First-principles data

crystal  symmetry  method  result
SnZn8Au6  R-3  vdW-DF  density of states within about 0.4 eV of the Fermi level 0.246 states/eV per atom
Cu2Ni2Zn4SiGe  P2/m  MACE-MPA-0 (machine-learned potential)  shear modulus (Hill average) 45.77 GPa; Young's modulus (Hill average) 120.8 GPa; highest zone-centre vibration of the computed cell 330.8 cm⁻¹; energy of mixing from CuNiZn2Ge and CuNiZn2Si in the P2/m structure -3.837 meV/atom; Poisson's ratio (Hill average) 0.319; longitudinal speed of sound in a polycrystal 4.927 km/s